Computed values

Mg2PoTe [I-42d] (ion: Mg, by: vacancy, directions: 1) was studied in r²SCAN+rVV10 (on a learned potential's structures, which DFT didn't relax again where its forces were small, with any size correction from that potential's own relaxations), where its Mg vacancy migration barrier equals 0.64 eV.